DFT-HSE06 gives an O vacancy holding one H (charge 0; as H on metal; the missing O was bonded to 4 Ga; nearest metals Ga at 1.7 Å, Ga at 2.0 Å, Ga at 2.1 Å, Ga at 2.1 Å and Ga at 3.3 Å) in amorphous In-Ga oxide (In:Ga = 1:2) (remark: not checked against measurements; a learned potential made the glass) an energy with respect to the mean of the two adjacent charge states (positive means this state is never stable) of 1.44 eV.

DFT-HSE06 predicts that an O vacancy holding one H (charge 0; as H on metal; the missing O was bonded to 3 Ga; nearest metals Ga at 1.6 Å, Ga at 2.0 Å, Ga at 2.1 Å, Zn at 3.2 Å and Zn at 3.3 Å) in amorphous GaZnO_x (Ga/Zn = 1/1) (remark: not checked against measurements; a learned potential made the glass; it may ionize in a larger cell) has an energy with respect to the mean of the two adjacent charge states (positive means this state is never stable) of 0.83 eV.

DFT-HSE06 gives interstitial H (charge 0; as H on metal; nearest metals Zn at 1.7 Å, Zn at 1.8 Å, In at 2.8 Å, Zn at 2.9 Å and Zn at 3.3 Å) in amorphous InZnO_x (In/Zn = 1/2) (remark: not checked against measurements; a learned potential made the glass; the structure isn't a minimum in HSE06) an energy above the mean of the adjacent charge states, positive if this form is never stable, only the hydride counted at -1 of 2.36 eV.

DFT-HSE06 gives an O vacancy holding one H (charge 0; as H on metal; the missing O was bonded to 2 Ga and 2 Zn; nearest metals Zn at 1.9 Å, Ga at 2.0 Å, Zn at 2.4 Å, Ga at 2.4 Å and Zn at 3.4 Å) in amorphous GaZnO_x (Ga/Zn = 2/1) (remark: not checked against measurements; a learned potential made the glass; it may ionize in a larger cell) an energy with respect to the mean of the two adjacent charge states (positive means this state is never stable) of 0.74 eV.